Computed values

When spinel zinc gallate is calculated with G0W0 with the Bethe-Salpeter equation (from r2SCAN), the G0W0-BSE energy of the first direct exciton is 5.08 eV and the calculated exciton binding energy E_b accounted for in the optical band gap is 0.24 eV. When Cs2SCl6 (Fm-3m) is calculated with G0W0 with the Bethe-Salpeter equation (from r2SCAN), the G0W0-BSE energy of the first direct exciton is 3.46 eV and the calculated exciton binding energy E_b accounted for in the optical band gap is 0.73 eV. When zinc-blende aluminum arsenide is calculated with G0W0 with the Wannier-Mott model (from r2SCAN) (remark: with the binding by the Wannier-Mott model), the G0W0-BSE energy of the first direct exciton is 3.23 eV.